DFT results

We ran LDA on La3YAl4O12 (Im-3m) (remark: doubtful: it includes the strain energy of another functional's geometry) and found that its mixing enthalpy with respect to Pm-3m LaAlO3 and Pm-3m YAlO3 is 4.914 meV atom⁻¹.